Calculated properties

According to DFT-r2SCAN, a Zn atom (neighbours O at 2.00 and 2.08 Å; H at 1.72 Å; nearest metal Zn at 2.65 Å; 1.62 Å from the defect) at an O vacancy holding one H (charge -1; as H on metal; the missing O was bonded to 4 Zn; nearest metals Zn at 1.6 Å, Zn at 1.8 Å, Zn at 1.8 Å, Zn at 2.5 Å and Zn at 3.4 Å) in amorphous Ga-Zn oxide (Ga:Zn = 1:5) (remark: such values missed their lab check; a learned potential made the glass; metals trap two of the electrons, and in HSE06 such forms are almost never as stable as charge +1) has a quadrupole coupling C_Q of ⁶⁷Zn of -13.3 MHz and a field-gradient asymmetry η of 0.68.
At the PBEsol ΔSCF on r2SCAN+rVV10 geometries level, a Cl atom (bonded to Al, and to Ti of the surface; one of 2 alike) of intact adsorbed AlMeCl2 on bare TiN(100) surface (0.86 nm⁻² coverage) (remark: its lab check passed, but had no case like this) shows a core-level Cl 2p3/2 binding energy (from the Fermi level, calibrated to one measured line) of 199.99 eV.
At the DFT-r2SCAN level, α-Ga2O3 (R-3c) with Zr on 1.56% of the Ga sites (6.5×10²⁰ cm⁻³) (periodic array of neutral dopants, at the undoped r2SCAN lattice, no spin-orbit coupling) (remark: not checked against measurements) shows a number of free electrons per dopant of 1.
According to DFT-HSE06, an As vacancy near the interface of Al2O3 on In0.5Ga0.5As(110) (0.6 Å into the In0.5Ga0.5As from interface 1, the upper (110) face of In0.5Ga0.5As against Al2O3, at a site bonded to 1 Al + 2 Ga + 1 In) (remark: one site in one model; this method missed its lab check) has an isotropic Ga-69 hyperfine coupling of the atom with the most spin (charge state 0) of 1159.6 MHz.
At the CCSD(T)//ωB97X-D3(BJ) level, the gas-phase dissociative ionization e⁻ + Si(NMe2)(OMe) → Si(OMe) + NMe2⁺ (rearranged) + 2 e⁻ (remark: not checked against measurements) shows a thermochemical threshold energy at 0 K of 9.75 eV.
At the ωB97X-D3(BJ) level, the transition state of the gas-phase protolysis SnHCl3 + H2 → SnH2Cl2 + HCl (singlet path) shows a Sn-Cl distance (breaking bond) of 2.66 Å, a Sn-Cl Mayer bond order (breaking bond) of 0.54, a H-H distance (breaking bond) of 0.97 Å, a H-H Mayer bond order (breaking bond) of 0.42, a Sn-H distance (forming bond) of 1.92 Å and a Sn-H Mayer bond order (forming bond) of 0.45.
At the r2SCAN ΔSCF on r2SCAN+rVV10 geometries level, a C atom (bonded to 3 H and N; one of 8 alike) of intact adsorbed Ti(NMe2)4 on adsorbate-free Mo(110) (0.89 nm⁻² coverage) (remark: not checked against measurements; the hole is probably overscreened in this small cell; a charge-transfer final state, so the main line may lie higher) shows a core-level C 1s binding-energy shift (relative to C bonded to 3 H and N in gaseous Ti(NMe2)4, a mean over 8 such atoms, after adding the adsorbate-free surface's work function) of 0.09 eV and a final-state (screening) part of the C 1s shift (relative to C bonded to 3 H and N in gaseous Ti(NMe2)4, a mean over 8 such atoms, after adding the adsorbate-free surface's work function) of -1.60 eV.
According to DFT-r2SCAN, interstitial Ti in MgZn7Se8 (F-43m) (an ordered alloy) (remark: the spin is unsure; a lower state may be missing) has a local moment on the Ti atom (charge +1, in its PAW sphere) of 1.96 μB.
At the DFT-r2SCAN level, a Zn atom (bonded to 4 O; 3.37 Å from the defect) at an O vacancy (charge 0; the missing O was bonded to 1 Ga and 2 Zn; nearest metals Zn at 1.3 Å, Ga at 1.6 Å, Zn at 2.2 Å, Zn at 3.4 Å and Ga at 3.4 Å) in amorphous Ga-Zn-O with Ga:Zn = 1:2 (remark: such values missed their lab check; a learned potential made the glass) shows a quadrupole coupling C_Q of ⁶⁷Zn of -14.1 MHz and a field-gradient asymmetry η of 0.66.
At the binary-encounter-Bethe (BEB) theory on Hartree-Fock orbitals with an ωB97M-V threshold level, gaseous Mg(NHMe)(NEtMe) (name: (ethylmethylamido)(methylamido)magnesium) (remark: not checked against measurements) shows an electron energy at the peak of the ionization cross section of 72 eV.
According to harmonic transition-state theory on RPBE//rev-vdW-DF2, the dissociation of adsorbed TaF<sub>5</sub> into adsorbed TaF<sub>4</sub> and F on the I-covered, Al-terminated Al<sub>3</sub>Ta(110) surface (2.9 I nm⁻²) (1.4 nm² of surface per periodic cell) has a log10 of the backward rate constant in s⁻¹ (300 °C, per site at unit coverages) of 9.3 and a log10 of the reaction probability per collision from the gas (300 °C, if the layer doesn't block it) of -0.7.
At the optB88-vdW//rev-vdW-DF2 level, a HF adsorbate on Si-terminated Mo<sub>3</sub>Si(110) bearing 8.9 F atoms nm⁻² (1.35 nm² of surface per periodic cell) (remark: the same calculation in rev-vdW-DF2 missed its lab check on clean surfaces; the surface itself rearranges) shows an adsorption energy (negative if bound) of -0.91 eV.
At the r2SCAN+rVV10 level, one Sc atom on substrate-free monolayer 1H-WS<sub>2</sub> with an isolated O_S point defect in the top S sublayer (as-landed position, atom supplied from below) (remark: this method missed its lab check) shows a height above the sheet's mid-plane of -3.33 Å.
According to ωB97M-V//r2SCAN+rVV10, the ligand transfer F* + TiCl4 → Cl* + TiFCl3, which hands Cl to the added Zr atom (originally bonded to 6 F; already with 1 Cl in place of as many F) on β-ZrF<sub>4</sub>(100) + 1 ZrF<sub>4</sub> unit (simulation cell with a 1.54 nm² cross-section parallel to the surface) (remark: not checked against measurements) has an adsorption energy before reaction (negative if bound) of -1.14 eV, a reaction energy (from the separated reactants to the separated products) of 0.06 eV, a reaction energy (from the separated reactants to the adsorbed products, before desorption) of -0.91 eV and a desorption energy of the gaseous product of 0.97 eV.
At the DFT-HSE06 level, the C vacancy (V_C) near the SiO<sub>2</sub>/4H-SiC(1-100) interface (in 4H-SiC, 5.6 Å from interface 2, site coordinated by 4 Si) (remark: one site in one model) shows a net spin moment (charge state -2) of 0.00 μB and a shortest distance across the vacancy, Si-Si (charge state -2) of 2.42 Å.
At the DFT-r2SCAN level, an O atom (bonded to 3 In; 3.80 Å from the defect) at interstitial H (charge +1; as a hydroxyl; nearest metals Ga at 2.4 Å, In at 2.6 Å, In at 2.8 Å, In at 2.9 Å and Zn at 3.2 Å) in amorphous In-Ga-Zn-O (In:Ga:Zn = 10:1:1) (remark: not checked against measurements; a learned potential made the glass; includes a lasting rearrangement of the glass; without the cell's charged background, about 0.2 eV higher per unit of positive charge; with the core hole its sign may differ) shows an initial-state O 1s binding-energy shift (relative to its element's mean in the defect-free film) of -0.11 eV and an initial-state O 1s binding-energy shift (relative to the same atom without the defect) of 0.06 eV.
According to r2SCAN+rVV10, (Be, Zr)-codoped w-GaN with Be on 4.17% and Zr on 4.17% of cation sites (0 GPa, Ga<sub>44</sub>Be<sub>2</sub>Zr<sub>2</sub>N<sub>48</sub> quasirandom supercell, single configuration, one polar domain) (remark: not checked against measurements) has a piezoelectric constant e33 of 0.87 C/m², a piezoelectric constant e31 of -0.43 C/m², a piezoelectric constant e15 of -0.29 C/m² and a piezoelectric constant e31,f of a clamped film of -0.67 C/m².
According to ωB97M-V//PBE0-D3(BJ), the gas-phase reaction TaF5(PH3) → TaF5 + PH3 (remark: not checked against measurements) has a Gibbs energy of reaction at 298 K and 1 bar of 15 kJ/mol, a Gibbs energy of reaction at 500 K and 1 bar of -13 kJ/mol and a Gibbs energy of reaction at 700 K and 1 bar of -40 kJ/mol.
At the r2SCAN+rVV10 level, a single Ta adatom on bare W-terminated WC(0001) (remark: this method missed its lab check on metal adatoms) shows an adsorption energy from the free atom (negative if bound) of -6.656 eV.
At the harmonic transition-state theory on rev-vdW-DF2 level, the acac-release step SiH<sub>2</sub>OC(CH<sub>3</sub>)(CHC(CH<sub>3</sub>)(O))* ⟶ acac* + SiH<sub>2</sub>* at the Ir(100) surface (acac: acetylacetonate) (remark: this method missed its lab check on barriers; the saddle is mainly another motion than the bond's breaking; further bonds break past the saddle) shows a log10 of the forward rate constant in s⁻¹ (200 °C) of 11.1, a log10 of the forward rate constant in s⁻¹ (300 °C) of 11.4, a log10 of the forward rate constant in s⁻¹ (400 °C) of 11.6 and a log10 of the backward rate constant in s⁻¹ (300 °C, per site at unit coverages) of 10.4.
At the r2SCAN on HSE06 geometries level, a Si<sub>La</sub>-Y<sub>La</sub> pair in A-type La<sub>2</sub>O<sub>3</sub> (charge 0, spin 1/2, about Cs symmetry, nucleus: Si with 4 O at 1.64 to 1.68 Å, 1 Y at 3.19 Å and 2 La at 3.24 Å, part of the defect, 3.19 Å from the atom with the most spin) (remark: this charge is never the stable one) shows a net spin on the atom (in its Voronoi cell) of 0.004 electrons.
At the TASK level, V_O near the a-ZrO<sub>2</sub>/a-SiO<sub>2</sub> interface (at a depth of 2.7 Å in amorphous SiO<sub>2</sub> from interface 2, 2-fold coordinated by Si) (remark: one site in one model; not converged with the cell's size; the same calculation in HSE06 missed its lab check) shows a transition level above valence band of amorphous ZrO2 (+2/0) of 2.15 eV.
According to r2SCAN+rVV10//rev-vdW-DF2, the reaction CH3* → CH2* + H* on Si-terminated TaSi2(10-12) precovered with 7.9 CH3 per nm² (1.53 nm² of surface per periodic cell) (remark: the same calculation in rev-vdW-DF2 missed its lab check on clean surfaces' barriers; the layer has a lower arrangement that the search missed; the surface itself rearranges; the layer rearranges into a higher form than its reference, and a lower one may exist) has an energy of the transition state less that on the clean surface, both relative to the gas of 0.78 eV.
According to HSE06 ΔSCF on r2SCAN geometries, a Zn atom (with a share of the trapped electrons; neighbours O at 1.89, 2.04 and 2.07 Å; nearest metal In at 2.56 Å; 2.62 Å from the defect) at interstitial H (charge -1; as a hydroxyl; nearest metals Zn at 2.6 Å, Zn at 2.7 Å, In at 2.7 Å, Ga at 3.0 Å and Zn at 3.2 Å) in amorphous In-Ga-Zn-O (In:Ga:Zn = 2:1:2) (remark: not checked against measurements; a learned potential made the glass; it may ionize in a larger cell; metals trap two of the electrons, and in HSE06 such forms are almost never as stable as charge +1; includes a lasting rearrangement of the glass; without the cell's charged background, about 0.2 eV higher per unit of positive charge) has a core-level Zn 2p binding-energy shift (relative to its element's mean in the defect-free film) of 0.00 eV.
According to a mean-field microkinetic model on optB88-vdW//rev-vdW-DF2 (worse than guessing on published processes), thermal ALD of HfSi on Si-terminated HfSi(210) (axes b < c < a) from Hf(CH3)2Cp2, then SiHCl3, then H2 (doses: 10 Pa for 2 s then 100 Pa for 10 s then 100 Pa for 10 s, with 5 s purges) (remark: this model missed its lab check; the model has no sink for the precursor's carbon, so any that stays limits growth; some by-products' volatility is assumed; no growth of HfSi, with solid HfC favoured; that may be false, as this functional puts deposition too far uphill) has a net Hf growth per cycle (100 °C) of 0.00 atoms/nm², a net Si growth per cycle (100 °C) of 0.00 atoms/nm², a net Hf growth per cycle (200 °C) of 0.00 atoms/nm², a net Si growth per cycle (200 °C) of 0.00 atoms/nm², a net Hf growth per cycle (300 °C) of 0.00 atoms/nm² and a net Si growth per cycle (300 °C) of 0.00 atoms/nm².
According to DD-r2SCAN, O on C's site next to a vacancy of C in C (Fd-3m) (net spin 2 μB at charge 0 and 3 μB at charge -1) (remark: the spin is unsure; other motions may carry the capture; the carrier changes its orbital on the way; such barriers missed their lab check, and real ones can be far lower) has a Marcus capture barrier (electron capture at charge 0) of 0.43 eV and a Marcus capture barrier (hole capture at charge -1) of 0.58 eV.
At the DFT-HSE06 level, the point defect Mn<sub>Al</sub> in rhombohedral LaAlO<sub>3</sub> (global-minimum configuration found for each charge state) (remark: rough, as the host's stress is far from linear; the supercell may bias an open shell's anisotropy; not checked against measurements) shows a slope of the formation energy with tensile biaxial strain in the (001) plane (charge 0) of -123 meV/%, a slope of the formation energy with tensile strain under uniaxial stress along [100] (charge 0, minimum over orientations) of -39 meV/% and a slope of the formation energy with tensile strain under uniaxial stress along [100] (charge 0, maximum over orientations) of -14 meV/%.
According to LAK on r2SCAN geometries, an In atom (neighbours O at 2.03, 2.04, 2.06 and 2.11 Å; nearest metal In at 3.24 Å; 2.44 Å from the defect) at an O vacancy (charge +2; the missing O was bonded to 1 In and 2 Ga; nearest metals In at 2.4 Å, Ga at 2.9 Å, In at 3.3 Å, Ga at 3.4 Å and Ga at 3.5 Å) in amorphous In-Ga-O with In:Ga = 1:1 (remark: such values missed their lab check, which had only other elements; a learned potential made the glass; includes a lasting rearrangement of the glass) has a quadrupole coupling C_Q of ¹¹⁵In of -289 MHz and a field-gradient asymmetry η of 0.33.
At the r2SCAN+rVV10 level, a gain peak (mostly the antisymmetric deformation of CH3 bonded to N) in the infrared difference spectrum (after less before, reacting groups only, field normal to the surface, 20 cm-1 line width) of the step N-H* + Hf(NMe2)4 → N-Hf(NMe2)3* + HNMe2 on a-Si<sub>3</sub>N<sub>4</sub> with NH<sub>2</sub> and NH surface densities of 4.3 and 4.3 nm⁻² (cell covering 1.2 square nanometres) (remark: such values missed their lab check in r2SCAN+rVV10; one small patch, and a learned potential made the glass; the product may have lower forms) shows a harmonic wavenumber of 1504 cm-1.
At the HSE06 ΔSCF on r2SCAN+rVV10 geometries level, a C atom (in C6H18N3Sn; bonded to 3 H and N; one of 6 alike) of the adsorbed product of the step O-H* + Sn(NMe2)4 → O-Sn(NMe2)3* + HNMe2 on hydroxylated wurtzite ZnO(10-10) with 3.0 terminal OH, 3.0 bridging OH and 3.0 H<sub>2</sub>O per nm² (0.75 nm⁻² coverage) (remark: its lab check passed, but had no case like this; the product may have lower forms) shows a core-level C 1s binding energy (from the vacuum level of the adsorbate-free surface, calibrated to one measured line) of 290.31 eV.
According to DFT-r2SCAN, a Ga atom (bonded to 4 O and 1 H; to 4 O without the defect; 1.77 Å from the defect) at interstitial H (charge -1; as H on metal; nearest metals Ga at 1.6 Å, Ga at 1.8 Å, Ga at 2.8 Å, In at 3.0 Å and Ga at 3.2 Å) in amorphous In-Ga-Zn-O (In:Ga:Zn = 1:2:1) (remark: not checked against measurements; a learned potential made the glass; usually not the lowest form at this charge; without the cell's charged background, about 0.2 eV higher per unit of positive charge; with the core hole its sign may differ) has an initial-state Ga 1s binding-energy shift (relative to its element's mean in the defect-free film) of -0.17 eV and an initial-state Ga 1s binding-energy shift (relative to the same atom without the defect) of -0.10 eV.
At the HSE06 on r2SCAN geometries level, a Ga atom (bonded to 4 O; 2.30 Å from the defect) at interstitial H (charge +1; as a hydroxyl; nearest metals Ga at 2.3 Å, In at 2.5 Å, Ga at 2.8 Å, In at 2.9 Å and Zn at 3.0 Å) in amorphous In-Ga-Zn-O (In:Ga:Zn = 5:1:3) (remark: such values missed their lab check; a learned potential made the glass; includes a lasting rearrangement of the glass) shows a quadrupole coupling C_Q of ⁷¹Ga of 23.2 MHz.